{"compound": "ordered Sn0.25Ge0.5Si0.25", "space_group": "C2/c", "method": "r²SCAN", "calculated band gap Eg [eV]": 0.07}
{"compound": "Ba5Sr12ZnFe12N24", "space_group": "P1", "method": "HSE", "calculated band gap Eg [eV]": 1.78}